Computed values

With r2SCAN meta-GGA, we obtain for C2Cr2Mo [Pnma] a largest local moment of 1.29 μB, a spontaneous magnetization of 0.00 T, a Fermi-level spin polarization magnitude of 0.00 % and an energy gain of the FM state over the most stable alternative spin configuration of -10 meV per magnetic atom.

Calculations on Ag5CuNa2O8 [P-4m2] with r2SCAN meta-GGA yield a ρ of 6.62 g cm⁻³, an energy above the lowest-energy combination of other phases of 15 meV/atom, an E_coh of 3.27 eV/atom and a total density of states (TDOS) at EF of 0.35 per eV per atom.

With r2SCAN meta-GGA, we obtain for the (112) Ge3W5 surface [I4/mcm] an E_surf of 1.6 J/m^2.

With r²SCAN+rVV10, we obtain for GaBrCl2 [Fddd] a conduction-band effective mass of 1.41 m₀.